{"formula": "InF3 bulk", "sg": "R-3c", "case": "etch reaction InF3(s) + 3 iPrOH(g) → In(OiPr)3(g) + 3 HF(g)", "xc": "HSE06-D3(BJ)//r2SCAN+rVV10", "remark": "only r2SCAN+rVV10 has a lab check's verdict", "overall reaction energy, normalised to the number of atoms removed [eV]": 4.07}